First-principles data

With PET-MAD-S 1.6 (machine-learned potential), we obtain for MgCdSe2 in P-4m2 an energy of mixing ΔE$_{mix}$ (reference states: CdSe and MgSe, both in space group F$\bar{4}$3m) of 1.741 meV/atom.